Simulation summary

r2SCAN molecular dynamics run on rearranged form of bare monoclinic HfO2(001), then modified (added HCl: 5.7 per nm²), recoil ejection of HfCl from the surface, kick along the outward normal to the group HfCl as a whole, which has 5 Hf-O and 1 Hf-Cl bonds to the surface and whose Hf lies 2.21 Å below the highest atom, 1.06 nm² cell at 0 K, one trajectory after a recoil of 15.44 eV, the departing fragment being the kicked atoms with any ligands that hung on them, less any that have broken away (remark: may be off, as the trajectory didn't conserve energy well) finished: force pulling the departing fragment back (at 14.8 fs) = 5.93 eV/Å, force pulling the departing fragment back (at 29.8 fs) = 4.82 eV/Å, force pulling the departing fragment back (at 46.3 fs) = 4.17 eV/Å, force pulling the departing fragment back (at 65.8 fs) = 4.76 eV/Å, force pulling the departing fragment back (at 89.49 fs) = 3.49 eV/Å, force pulling the departing fragment back (at 117.97 fs) = 4.11 eV/Å